[r²SCAN] amorphous oxide of Ga and Zn in the atomic ratio 5:1, Ga atom (bonded to 5 O; 3.87 Å from the defect) at an O vacancy (charge +2; the missing O was bonded to 3 Ga; nearest metals Ga at 1.6 Å, Ga at 2.2 Å, Ga at 2.6 Å, Ga at 3.3 Å and Ga at 3.4 Å) (remark: such values missed their lab check; a learned potential made the glass; includes a lasting rearrangement of the glass): quadrupole coupling C_Q of ⁷¹Ga = 19.7 MHz, field-gradient asymmetry η = 0.38
[rev-vdW-DF2] cyclo[CH(SiH3)CHCHCHCH] adsorbed on Ni/Si-terminated NiSi(010) (axes b < a < c): longest C-C bond length within the adsorbate = 1.55 Å